When one H2O molecule in borophosphosilicate glass with three B and two P to 14 Si (modelled as Si28B6P4O75) (at one cell's bottleneck, in a ring of 8 Si, 2 B, 1 P and 11 O atoms, centred 2.04 Å from the nearest atom of the undisturbed glass, closest contact H to O 1.58 Å) is calculated with PBE0-D3(BJ) on r²SCAN+rVV10 geometries (remark: not checked against measurements; the glass is a bond-switching model; a lower path may be missing), the overall permeation barrier along the optimal minimum-energy path (MEP) through the glass, referenced to the isolated gas species is 0.23 eV and the diffusion barrier (highest point on the lowest-barrier path through the glass, relative to the lowest-energy site) is 0.85 eV.